DFT results

Ta<sub>3</sub>Bi<sub>5</sub> (space group P4/mmm, no. 123) by r2SCAN+rVV10 -> energy of formation 0.34 eV/atom
Pt<sub>2</sub>ZrSe<sub>4</sub> (space group C2/m, no. 12) by r2SCAN+rVV10 -> net moment 0.00 μB/atom
W<sub>2</sub>SiO<sub>6</sub> (space group P-3m1, no. 164) by DFT-r2SCAN -> density 6.97 g/cm³, energy above competing phases 79 meV/atom, cohesive energy 6.51 eV/atom
Cr<sub>2</sub>CoGa (space group Pmma, no. 51) by DFT-r2SCAN -> density 7.85 g/cm³, energy above competing phases 12 meV/atom, cohesive energy 3.72 eV/atom, states at Fermi level 0.22 per eV per atom
Sc<sub>3</sub>RhO<sub>6</sub>(111) surface (space group Ia-3, no. 206) by r2SCAN+rVV10 -> surface energy 1.48 J/m2
HfTi<sub>2</sub>Cr<sub>3</sub>Ge<sub>3</sub>(011) surface (space group Pnma, no. 62) by DFT-r2SCAN -> surface energy 1.87 J/m2
NaNdO2 (space group I41/amd) by r2SCAN+rVV10 -> density 5.44 g/cm³
VSi<sub>2</sub>O<sub>6</sub> (space group C2/c, no. 15) by DFT-HSE06 (remark: the magnetic order is undecided) -> net moment 0.00 μB/atom
BaRe<sub>2</sub>O<sub>7</sub> (space group C2/c, no. 15) by DFT-r2SCAN -> theoretical band gap 0.92 eV
CaAlC2 (space group P21/m) by r2SCAN+rVV10 -> energy of formation -0.24 eV/atom
SrV<sub>3</sub>In<sub>5</sub> (space group P6/mmm, no. 191) by DFT-r2SCAN -> largest atomic moment 2.05 μB, magnetisation 0.08 T, size of the spin polarisation at Fermi level 11 %, lead of parallel spins over the best other order -95 meV per magnetic atom
LiNi<sub>3</sub>O<sub>4</sub>(100) surface (space group Cmmm, no. 65) by DFT-r2SCAN -> surface energy 0.92 J/m2
K<sub>2</sub>SiB<sub>6</sub>As(0001) surface (space group R-3m, no. 166) by DFT-r2SCAN -> surface energy 0.01 J/m2
Cu<sub>10</sub>In<sub>4</sub>Ga<sub>5</sub>AlS<sub>20</sub> (space group P1, no. 1) by AMSET (on r2SCAN's bands) -> mobility of electrons in the cell 608.2 cm²/(V s), mobility of holes in the cell 34.4 cm²/(V s)
Rb<sub>4</sub>K<sub>2</sub>CdP<sub>2</sub>Te (space group R-3m, no. 166) by DFT-HSE06 -> theoretical least direct gap 1.67 eV, theoretical band gap with spin-orbit coupling 1.52 eV
Lu5Cu3O12 (space group I213), (110) surface by r2SCAN+U (remark: may be polar) -> surface energy 1.04 J/m2
LiSbF6 (space group R-3) by DFT-HSE06 -> theoretical least direct gap 7.77 eV
CrRu<sub>6</sub>Ga<sub>4</sub>Al(132) surface (space group Immm, no. 71) by DFT-r2SCAN -> work function 4.68 eV
Sr<sub>3</sub>MoTe<sub>5</sub> (space group P-1, no. 2) by DFT-r2SCAN -> net moment 0.00 μB/atom
Sc<sub>2</sub>VON<sub>2</sub> (space group P3m1, no. 156) by DFT-r2SCAN -> density 4.80 g/cm³, energy above competing phases 98 meV/atom, cohesive energy 6.46 eV/atom
Fe<sub>2</sub>TiO<sub>5</sub> (space group C2/m, no. 12) by r2SCAN+U -> lead of parallel spins over the best other order -182 meV per magnetic atom
Sc<sub>3</sub>InN<sub>4</sub> (space group P6<sub>3</sub>/mmc, no. 194) by DFT-r2SCAN -> density 4.63 g/cm³, energy above competing phases 137 meV/atom, cohesive energy 5.73 eV/atom
PbWS<sub>4</sub> (space group I4<sub>1</sub>/a, no. 88) by r2SCAN+rVV10 (remark: the crystal is unstable) -> energy given off on taking up O2 5.14 eV per molecule
SrRh<sub>2</sub>Se<sub>4</sub> (space group P2<sub>1</sub>/m, no. 11) by DFT-r2SCAN -> energy of formation -0.99 eV/atom
SnOS (space group P2<sub>1</sub>/c, no. 14) by r2SCAN+rVV10 -> net moment 0.00 μB/atom
Pd2TiO6 (space group Cmmm), (100) surface by DFT-r2SCAN -> work function 7.17 eV
HfV6Rh (space group P4mm) by DFT-r2SCAN -> largest atomic moment 1.54 μB, magnetisation 0.00 T, size of the spin polarisation at Fermi level 0.00 %, lead of parallel spins over the best other order -22 meV per magnetic atom
TiGe3N5 (space group R-3m) by DFT-r2SCAN -> net moment 0.00 μB/atom
Fe<sub>18</sub>Al<sub>20</sub>Ge (space group P2/m, no. 10) by DFT-r2SCAN -> largest atomic moment 2.31 μB, magnetisation 0.00 T, size of the spin polarisation at Fermi level 0.00 %, lead of parallel spins over the best other order -5 meV per magnetic atom
Mo<sub>3</sub>Te<sub>5</sub> (space group R-3m, no. 166) by r2SCAN+rVV10 -> density 7.53 g/cm³, energy above competing phases 36 meV/atom, cohesive energy 4.08 eV/atom, states at Fermi level 0.23 per eV per atom
Ag3Sn6As (space group Pm) by DFT-r2SCAN -> density 6.48 g/cm³, energy above competing phases 47 meV/atom, cohesive energy 3.07 eV/atom, states at Fermi level 0.13 per eV per atom
Ba<sub>2</sub>CuCoN<sub>2</sub> (space group P2<sub>1</sub>/c, no. 14) by DFT-r2SCAN -> energy of formation -0.52 eV/atom